Computed values

1. monoclinic Al2PAs [Cm], at 3 GPa: r2SCAN computed bandgap 1.72 eV
2. CdMgTe2 [P3m1], -0.8% biaxial strain in the (0001) plane: GLLB-SC computed bandgap 2.42 eV
3. monoclinic WTa4C5 [C2/m]: PBEsol computed bandgap 0.00 eV
4. orthorhombic AgTe [Pnma]: PBE computed bandgap 0.34 eV; vs measured: band gap = 0.73 eV (orthorhombic)
5. rhombohedral ZnK4P2 [R-3m], +3% biaxial strain in the (0001) plane: B3LYP computed bandgap 1.99 eV
6. Hf3Nb3C2N4 [C2/m]: PBEsol computed bandgap 0.00 eV
7. WSTe [R3m]: r2SCAN+rVV10 computed bandgap 0.75 eV
8. Nb2W3C2N3 [P-6m2], -2% biaxial strain in the (0001) plane: r2SCAN computed bandgap 0.00 eV
9. wurtzite GaAs [P63mc]: GW (G0W0 from PBE) computed bandgap 1.28 eV; vs measured: GaAs (zincblende, F-43m): band gap = 1.42 eV (298 K)
10. monoclinic AgCuK4P2 [C2/m]: PBEsol computed bandgap 1.10 eV
11. trigonal SnHfS4 [P3m1]: HSE06 computed bandgap 2.06 eV
12. orthorhombic VMgO3 [Cmcm]: PBE0 computed bandgap 4.78 eV
13. trigonal AlIn2As3 [P3m1], -1.2% uniaxial strain along [11-20]: B3LYP computed bandgap 1.26 eV
14. orthorhombic NbCr2N3 [Immm]: PBEsol computed bandgap 0.00 eV
15. rhombohedral MoSnNa2O6 [R-3]: PBE0@PBE computed bandgap 4.90 eV
16. tetragonal ZrHfS4 [I-4m2]: GW (G0W0 from PBE) computed bandgap 0.87 eV